Computed values

According to r2SCAN+rVV10, orthorhombic Au2CdGeSe2Te2 (Fmm2) has a DOS within ~0.2 eV of EF of 0.075 states/eV per atom.
According to LDA, tetragonal TaGeSi (P4/mmm) has a DOS within ~0.2 eV of EF of 0.275 states/eV per atom.
At the r2SCAN level, monoclinic Ga3AlN3As (Cm) shows a DOS within ~0.2 eV of EF of 0.033 states/eV per atom.
At the LDA level, Ti4MoAl3 (I4/mmm) shows a DOS within ~0.2 eV of EF of 0.891 states/eV per atom.
At the r2SCAN level, hexagonal BaCuSn (P-6m2) (constrained to the BaAuSn lattice) (remark: doubtful: it relaxed to a cell whose proportions differ from the given one's by over 8%) shows a DOS within ~0.2 eV of EF of 0.717 states/eV per atom and an average electron speed at the Fermi level of 4.052 10⁵ m/s.
At the mTASK level, A15 Fe (Pm-3n) (+1.2% biaxial strain in the (001) plane) shows a DOS within ~0.2 eV of EF of 0.693 states/eV per atom, a spin polarization ratio near the Fermi energy of -65.33 % and a largest single-site spin moment (m_max) of 2.945 Bohr magnetons. In experiments on unstrained Fe (γ, Fm-3m), the ordered moment is 0.7 μB (for Fe, neutron diffraction).
At the WC level, tetragonal ScW2Al4 (I4/mmm) shows a DOS within ~0.2 eV of EF of 0.480 states/eV per atom.
According to r2SCAN, TaV2Mo5 (I4/mmm) has a DOS within ~0.2 eV of EF of 0.508 states/eV per atom.